Calculated properties

Within DFT (r2SCAN), CaPt2Au4 (space group I4/mmm) (-2.4% uniaxial strain along [110]) is found to have an avg. transverse strain ε$_{T}$ of 0.804 %.